Computed values

ωB97M-V//PBE0-D3(BJ) run on gas-phase reaction Rh(thd)3 + NH3 → Rh(NH2)(thd)2 + Hthd, thd: 2,2,6,6-tetramethyl-3,5-heptanedionato (remark: not checked against measurements; the saddle lies below the separated products; a lower saddle may have been missed; the barrier from the reactants' complex may be much higher) finished: activation enthalpy at 298 K (one step, from separated reactants) = 110.9 kJ/mol, Gibbs energy of activation at 298 K and 1 bar (one step, from separated reactants) = 153 kJ/mol, Gibbs energy of activation at 500 K and 1 bar (one step, from separated reactants) = 184 kJ/mol, Gibbs energy of activation at 700 K and 1 bar (one step, from separated reactants) = 214 kJ/mol
DFT-r2SCAN run on amorphous 4:2:3 indium-gallium-zinc oxide, O atom (bonded to 1 In and 2 Zn; 3.51 Å from the defect) at an O vacancy (charge 0; the missing O was bonded to 2 In and 2 Zn; nearest metals In at 2.1 Å, Zn at 2.1 Å, Zn at 2.6 Å, In at 3.2 Å and In at 3.5 Å) (remark: such values missed their lab check; a learned potential made the glass; it may ionize in a larger cell; includes a lasting rearrangement of the glass) finished: quadrupole coupling C_Q of ¹⁷O = 5.52 MHz, field-gradient asymmetry η = 0.26
r2SCAN+rVV10 run on AlMe3 adsorbed on fluorinated α-Al2O3(0001), with 15.3 bridging F per nm², non-dissociative adsorption, θ = 0.73 nm⁻² (remark: not checked against measurements; counts from the monomer, though the vapour can be largely dimers) finished: adsorption energy (negative if bound) = -0.40 eV
HSE06-D3(BJ) on r2SCAN+rVV10 geometries run on defect-free freestanding 1H-MoS₂ monolayer with one O atom on it, TS geometry for crossing the membrane (remark: bonds of the sheet break open) finished: theoretical gap between the filled and empty levels at Γ (in a periodic sheet of 81 atoms) = 1.28 eV
HSE06 (relaxed in HSE06) run on fluorine incorporated in place of oxygen in the amorphous In₂O₃ network (remark: a learned potential made the glass; not checked against measurements; some sites trap no further electrons; some of its traps are shallow in r2SCAN, and may ionise in a larger cell) finished: standard deviation over sites of the transition level (+1/-1) = 0.43 eV
rev-vdW-DF2 run on SiI₂CH₂CHCH₂* on Si-terminated NiSi₂(111) (remark: this method missed its lab check) finished: formation energy (against CH4(g), SiH4(g), HI(g) and H2(g)) = -0.29 eV
rev-vdW-DF2//r2SCAN+rVV10 run on glassy HfF₄, reaction Hf(CH3)3* + F* + Al(CH3)3(g) → Hf(CH3)4* + AlF(CH3)2(g) at a top Hf atom (originally bonded to 6 F), 1.39 nm^2 surface supercell (remark: not checked against measurements; one site of one small amorphous model) finished: reaction energy of the ligand's uptake = 1.00 eV
DFT (LDA) run on Y-doped monoclinic ZrO₂ (P21/c) with Y on 12.5% of cation sites and charge-compensating vacancies on 3.12% of O sites, +2% biaxial strain relative to the polar phase's (001) plane, lowest-energy orientation for this phase, one Zr₂₈Y₄O₆₂ SQS cell (remark: not checked against measurements) finished: theoretical band gap (counting any defect levels) = 3.48 eV
B3LYP-D4/C-PCM run on second transition state in the aqueous oxidation of the Ge-Ge bond of Ge(GeH3)3-GeH3 (a cluster model of germanium) by HO2⁻, 3 further explicit waters, etchant at 1 mol/L, multistep oxidation; at this point: Ge-O forms and O-O breaks finished: Ge-Ge distance (bond to the leaving group) = 3.108 Å, magnitude of the imaginary frequency = 415 cm-1, Ge-O distance (forming bond) = 2.734 Å, angle between the forming bond and the bond to the leaving group = 37 degrees
transition-state theory on HSE06-D3(BJ)//r2SCAN+rVV10 run on amorphous HfO₂ surface with an OH density of 6.7 nm⁻², reaction O-H* + HfCp2Me2 → O-Hf(C5H5)Me2* + CpH (HfCp2Me2 = bis(cyclopentadienyl)dimethylhafnium) at a full inhibitor layer of bis(dimethylamino)dimethylsilane (bound by SiMe2(NMe2)2 + H* → SiC4H12N* + C2H7N; 1.7 per nm²), lateral cell area 1.19 nm², under 10 Pa of gas (remark: not checked against measurements; an upper limit; from a constrained structure, not a true saddle; includes a rearrangement of the surface; one patch of a glass that a learned potential made; the final products' energy is unknown; the true top may be higher; with estimated vibrations) finished: log10 of the net rate per site in s⁻¹, ignoring competing reactions (150 °C) = -25.5, log10 of the net rate per site in s⁻¹, ignoring competing reactions (250 °C) = -21.2, log10 of the net rate per site in s⁻¹, ignoring competing reactions (350 °C) = -18.2
ωB97M-V//r2SCAN+rVV10 run on NH₃ on Si(100)-(2×1) with each dimer atom capped by a single F, non-dissociative adsorption, θ = 0.85 nm⁻² (remark: not checked against measurements) finished: adsorption energy (negative if bound) = -0.61 eV
rev-vdW-DF2 run on decomposition of surface-bound CH₃OH to surface-bound CH₃O and hydrogen adatom on W(110) (remark: not checked against measurements) finished: reaction energy (each species adsorbed separately) = -1.48 eV
PBE0-D3(BJ) run on gas-phase reaction PEt3 + HF → PEt2F + C2H6 finished: magnitude of the transition state's imaginary frequency = 676 cm-1, F-H distance in the transition state (breaking bond) = 1.384 Å, P-C distance in the transition state (breaking bond) = 2.388 Å, C-H distance in the transition state (forming bond) = 1.226 Å, P-F distance in the transition state (forming bond) = 2.132 Å
DFT-r2SCAN run on fcc Ir symmetric tilt Σ5 (210)/[001] GB with Co solute, one segregated atom for every 0.83 nm² of boundary (remark: only its sign was checked against measurements; the fracture surfaces are metastable) finished: Rice-Wang change in the work of separation per solute atom (negative if embrittling) (solute at its most stable site on either fracture surface) = -0.62 eV, change in the work of separation per area (solute at its most stable site on either fracture surface) = -0.12 J/m²
ωB97X-D3(BJ) run on gaseous WF2Cl4, name: tetrachlorodifluorotungsten finished: zero-point energy = 0.283 eV, lowest harmonic wavenumber = 83 cm-1, highest harmonic wavenumber = 700 cm-1
r2SCAN+rVV10 run on free-standing ZrO₂ slab (parent phase: monoclinic P21/c, orientation: (-111), cation layers: 6), bare slab, 2 Y_Zr + 1 V_O per 44 Å² cell, Y in the topmost cation layer (remark: not checked against measurements) finished: solution energy (taking up bixbyite Y2O3 and giving off monoclinic ZrO2) = -0.306 eV per Y, change on doping in the vacuum-level step (face near the dopants minus far face) = -1.05 eV